First-principles data

Within r²SCAN, with a core hole, Ho2MgSi2 (P4/mbm, tetragonal) (element: Mg) is found to have a mean Mg 2p3/2 binding energy with a core hole of 49.19 eV and a range of the Mg 2p3/2 binding energies over the sites of 0.00 eV.
Within r²SCAN, with a core hole, magnesium sulfide (MgS) (F-43m, cubic) (element: Mg) is found to have a mean Mg 2p3/2 binding energy with a core hole of 48.73 eV and a range of the Mg 2p3/2 binding energies over the sites of 0.00 eV.
Ho3Mg2N4 (R-3m, rhombohedral) (element: Mg) was studied in r²SCAN, with a core hole, where its mean Mg 2p3/2 binding energy with a core hole equals 50.33 eV and its range of the Mg 2p3/2 binding energies over the sites equals 0.00 eV.